DFT results

one Zn atom on freestanding single-layer graphene hosting a DV(555-777) defect by rev-vdW-DF2 on r2SCAN+rVV10 geometries (remark: the same calculation in r2SCAN+rVV10 missed its lab check) → adsorption energy at the most stable site, relative to the isolated atom (positive = bound) 0.13 eV, energy of the transition state for crossing the sheet, with the free atom as zero 5.16 eV, energy at the most stable site relative to an adatom on the pristine sheet 0.00 eV, relative energy of the pass-through transition state (zero: adatom on pristine sheet) 5.29 eV
Re (single atom) / free-standing pristine 1L 1H-MoS₂ by HSE06+rVV10 on r2SCAN+rVV10 geometries (remark: the same calculation in r2SCAN+rVV10 missed its lab check; a second code binds it more weakly; a lower state that displaces an atom of the sheet isn't counted) → adsorption energy at the most stable site, relative to the isolated atom (positive = bound) 2.40 eV
single Ga atom on free-standing graphene with a four-atom hole made by removing one C and the three atoms bonded to it, whose 6 rim atoms each carry one H by r2SCAN+rVV10 (remark: this method missed its lab check) → adsorption energy at the most stable site, relative to the isolated atom (positive = bound) 1.81 eV, energy of the transition state for crossing the sheet, with the free atom as zero -0.26 eV, energy at the most stable site relative to bulk Ga 1.22 eV, ΔETS for passing through the sheet (ref. bulk Ga) 2.77 eV, energy at the most stable site relative to an adatom on the pristine sheet -0.83 eV, relative energy of the pass-through transition state (zero: adatom on pristine sheet) 0.73 eV
one In atom on a free-standing trigonal-prismatic (1H) MoS₂ monolayer missing one S atom from its upper face by rev-vdW-DF2 on r2SCAN+rVV10 geometries (remark: the same calculation in r2SCAN+rVV10 missed its lab check) → adsorption energy at the most stable site, relative to the isolated atom (positive = bound) 2.45 eV, energy of the transition state for crossing the sheet, with the free atom as zero 4.29 eV, energy at the most stable site relative to an adatom on the pristine sheet -1.18 eV, relative energy of the pass-through transition state (zero: adatom on pristine sheet) 5.57 eV
one Cu atom on free-standing pristine monolayer 1H-WSe2 by RPBE on r2SCAN+rVV10 geometries (remark: the same calculation in r2SCAN+rVV10 missed its lab check) → adsorption energy at the most stable site, relative to the isolated atom (positive = bound) 0.45 eV, energy of the transition state for crossing the sheet, with the free atom as zero 2.22 eV
Cu (#225), Si_Cu + C_i defect complex, 108-site supercell by PBEsol on rescaled r2SCAN geometries (remark: not checked against measurements) → binding energy of the lowest-energy configuration found (positive = attractive) 0.066 eV
Al₂Cu (#140), complex formed by two interstitial oxygen atoms, θ phase structure, 96-site supercell by RPBE on rescaled r2SCAN geometries (remark: not checked against measurements) → binding energy of the lowest-energy configuration found (positive = attractive) 0.382 eV
one Al adatom on freestanding intact graphene with the in-plane lattice expanded by 2% biaxially by RPBE on r2SCAN+rVV10 geometries (remark: the same calculation in r2SCAN+rVV10 missed its lab check; may not be converged) → adsorption energy at the most stable site, relative to the isolated atom (positive = bound) 0.82 eV, energy of the transition state for crossing the sheet, with the free atom as zero 7.50 eV
one Li atom on free-standing monolayer h-BN with a four-atom hole (one N and its three neighbours) whose 6 rim atoms each carry one H by r2SCAN+rVV10 (remark: this method missed its lab check) → adsorption energy at the most stable site, relative to the isolated atom (positive = bound) 0.31 eV, energy of the transition state for crossing the sheet, with the free atom as zero 0.24 eV, energy at the most stable site relative to bulk Li 1.31 eV, ΔETS for passing through the sheet (ref. bulk Li) 1.86 eV, energy at the most stable site relative to an adatom on the pristine sheet -0.16 eV, relative energy of the pass-through transition state (zero: adatom on pristine sheet) 0.38 eV
Hf adatom on a free-standing 1T-ZrS₂ monolayer containing a single top-layer S vacancy by HSE06+rVV10 on r2SCAN+rVV10 geometries (remark: the same calculation in r2SCAN+rVV10 missed its lab check; a lower state that displaces an atom of the sheet isn't counted; a site away from the opening is lower) → adsorption energy at the most stable site, relative to the isolated atom (positive = bound) 5.91 eV, energy at the most stable site relative to an adatom on the pristine sheet -0.52 eV
Cd single atom on defective free-standing 1H-WSe₂ monolayer with one missing W atom by RPBE on r2SCAN+rVV10 geometries (remark: the same calculation in r2SCAN+rVV10 missed its lab check) → adsorption energy at the most stable site, relative to the isolated atom (positive = bound) 0.72 eV, energy at the most stable site relative to an adatom on the pristine sheet -0.87 eV
one W atom on free-standing monolayer 1H-MoS2 with O in place of both S atoms of one column by rev-vdW-DF2 on r2SCAN+rVV10 geometries (remark: the same calculation in r2SCAN+rVV10 missed its lab check; a lower state that displaces an atom of the sheet isn't counted) → adsorption energy at the most stable site, relative to the isolated atom (positive = bound) 5.14 eV, energy at the most stable site relative to an adatom on the pristine sheet -3.00 eV
one Sn atom on free-standing monolayer 1H-MoS2 with a 21.8° tilt boundary of pentagons and heptagons, with Mo-Mo bonds by RPBE on r2SCAN+rVV10 geometries (remark: the same calculation in r2SCAN+rVV10 missed its lab check) → adsorption energy at the most stable site, relative to the isolated atom (positive = bound) 2.60 eV, energy of the transition state for crossing the sheet, with the free atom as zero 0.58 eV, energy at the most stable site relative to an adatom on the pristine sheet -1.97 eV, relative energy of the pass-through transition state (zero: adatom on pristine sheet) 1.21 eV
Mo (#229), pair of Al atoms, each substituting for Mo,, 108-site supercell, 2.76 Å apart, on lattice sites 2.73 Å apart, sharing no host neighbours by DFT (r2SCAN) (remark: this method missed its lab check on indium's pairs in Cu and Ag) → pair binding energy (positive when binding is favorable) -0.330 eV
one In atom on a freestanding ML h-BN membrane with a single B-site vacancy (V_B) by r2SCAN+rVV10 (remark: this method missed its lab check) → adsorption energy at the most stable site, relative to the isolated atom (positive = bound) 5.90 eV, energy of the transition state for crossing the sheet, with the free atom as zero -4.71 eV, energy at the most stable site relative to bulk In -3.25 eV, ΔETS for passing through the sheet (ref. bulk In) -2.06 eV, energy at the most stable site relative to an adatom on the pristine sheet -5.58 eV, relative energy of the pass-through transition state (zero: adatom on pristine sheet) -4.38 eV
one Zr atom on free-standing monolayer 1T-PtSe2 with one Se vacancy in the upper face by HSE06+rVV10 on r2SCAN+rVV10 geometries (remark: the same calculation in r2SCAN+rVV10 missed its lab check; a lower state that displaces an atom of the sheet isn't counted) → adsorption energy at the most stable site, relative to the isolated atom (positive = bound) 7.90 eV, energy at the most stable site relative to an adatom on the pristine sheet -4.31 eV
Mg adatom on free-standing single-layer hexagonal BN with a four-atom vacancy (one N plus its three nearest neighbours) and 6 O-substituted rim atoms by rev-vdW-DF2 on r2SCAN+rVV10 geometries (remark: the same calculation in r2SCAN+rVV10 missed its lab check) → adsorption energy at the most stable site, relative to the isolated atom (positive = bound) 0.20 eV, energy at the most stable site relative to an adatom on the pristine sheet -0.05 eV
one Ni atom on free-standing monolayer 1H-MoSe2 with O in place of one Se of the upper face by rev-vdW-DF2 on r2SCAN+rVV10 geometries (remark: the same calculation in r2SCAN+rVV10 missed its lab check) → adsorption energy at the most stable site, relative to the isolated atom (positive = bound) 3.01 eV, energy at the most stable site relative to an adatom on the pristine sheet 0.00 eV
unsupported single-layer h-BN containing one B monovacancy (V_B) with a single P atom on it by r2SCAN+rVV10 (remark: barely checked against measurements) → Eb (most stable site, vs. free atom, positive when bound) 10.57 eV, energy relative to an adatom on the pristine sheet (at its deepest site) -10.43 eV
single Mn atom on free-standing ML 1T-HfSe₂ with a top-bottom Se vacancy pair at the shortest possible separation by RPBE on r2SCAN+rVV10 geometries (remark: the same calculation in r2SCAN+rVV10 missed its lab check; the empty opening is metastable) → adsorption energy at the most stable site, relative to the isolated atom (positive = bound) 2.38 eV, energy at the most stable site relative to an adatom on the pristine sheet -0.57 eV
Rh (#225), complex formed by two interstitial carbon atoms, 108-site supercell by PBEsol on rescaled r2SCAN geometries (remark: not checked against measurements) → binding energy of the lowest-energy configuration found (positive = attractive) -0.031 eV
one cadmium atom on an unsupported hexagonal BN monolayer with a 21.8° tilt boundary of five- and seven-membered rings, with B-B bonds by RPBE on r2SCAN+rVV10 geometries (remark: the same calculation in r2SCAN+rVV10 missed its lab check) → adsorption energy at the most stable site, relative to the isolated atom (positive = bound) -0.11 eV, energy of the transition state for crossing the sheet, with the free atom as zero 7.67 eV, energy at the most stable site relative to an adatom on the pristine sheet -0.01 eV, relative energy of the pass-through transition state (zero: adatom on pristine sheet) 7.55 eV
Fe single atom on defective free-standing 1H-WS₂ monolayer with one missing W atom by HSE06+rVV10 on r2SCAN+rVV10 geometries (remark: the same calculation in r2SCAN+rVV10 missed its lab check) → adsorption energy at the most stable site, relative to the isolated atom (positive = bound) 8.01 eV, energy at the most stable site relative to an adatom on the pristine sheet -7.38 eV
single aluminum adatom on suspended monolayer GaSe without defects by rev-vdW-DF2 on r2SCAN+rVV10 geometries (remark: the same calculation in r2SCAN+rVV10 missed its lab check; may not be converged) → adsorption energy at the most stable site, relative to the isolated atom (positive = bound) 0.98 eV
single Ir atom on suspended single-layer GaS with one V_S in the top face by RPBE on r2SCAN+rVV10 geometries (remark: the same calculation in r2SCAN+rVV10 missed its lab check) → adsorption energy at the most stable site, relative to the isolated atom (positive = bound) 6.71 eV, energy at the most stable site relative to an adatom on the pristine sheet -4.05 eV
one Re atom on free-standing graphene with a trivacancy by r2SCAN+rVV10 (remark: this method missed its lab check; a second code binds it more weakly) → adsorption energy at the most stable site, relative to the isolated atom (positive = bound) 9.45 eV, energy of the transition state for crossing the sheet, with the free atom as zero -9.20 eV
single chromium adatom on suspended monolayer GaS without defects by HSE06+rVV10 on r2SCAN+rVV10 geometries (remark: the same calculation in r2SCAN+rVV10 missed its lab check) → adsorption energy at the most stable site, relative to the isolated atom (positive = bound) 0.55 eV, energy of the transition state for crossing the sheet, with the free atom as zero 0.58 eV
one Sb atom on free-standing monolayer h-BN with a six-atom hole (one ring) by rev-vdW-DF2 on r2SCAN+rVV10 geometries (remark: the same calculation in r2SCAN+rVV10 missed its lab check) → adsorption energy at the most stable site, relative to the isolated atom (positive = bound) 5.02 eV, energy at the most stable site relative to an adatom on the pristine sheet -4.85 eV
RuAl (Pm-3m), O-O pair (interstitial O), CsCl type structure, 108-site supercell, 3.73 Å apart, sharing no host neighbours, each O beside 2 Al and 3 Ru by RPBE on rescaled r2SCAN geometries (remark: not checked against measurements; the interaction reaches far, so further shells and periodic images may matter) → pair binding energy (positive when binding is favorable) -0.213 eV
single Zr adatom on free-standing pristine graphene by RPBE on r2SCAN+rVV10 geometries (remark: the same calculation in r2SCAN+rVV10 missed its lab check) → adsorption energy at the most stable site, relative to the isolated atom (positive = bound) 1.39 eV, energy of the transition state for crossing the sheet, with the free atom as zero 5.07 eV
Na adatom on a free-standing 1H-WSe₂ monolayer with two neighbouring V_Se2 column vacancies, top and bottom Se missing in each by HSE06+rVV10 on r2SCAN+rVV10 geometries (remark: the same calculation in r2SCAN+rVV10 missed its lab check) → adsorption energy at the most stable site, relative to the isolated atom (positive = bound) 2.40 eV, energy of the transition state for crossing the sheet, with the free atom as zero -1.28 eV, energy at the most stable site relative to an adatom on the pristine sheet -1.67 eV, relative energy of the pass-through transition state (zero: adatom on pristine sheet) -0.55 eV
one Cu atom on free-standing monolayer 1H-WS2 with one S vacancy in the upper face by RPBE on r2SCAN+rVV10 geometries (remark: the same calculation in r2SCAN+rVV10 missed its lab check) → adsorption energy at the most stable site, relative to the isolated atom (positive = bound) 2.03 eV, energy of the transition state for crossing the sheet, with the free atom as zero 3.81 eV, energy at the most stable site relative to an adatom on the pristine sheet -1.49 eV, relative energy of the pass-through transition state (zero: adatom on pristine sheet) 4.35 eV